{"compound": "Sr3Ag4Ge4", "space_group": "Immm", "method": "r²SCAN", "E_form [eV atom⁻¹]": -0.42}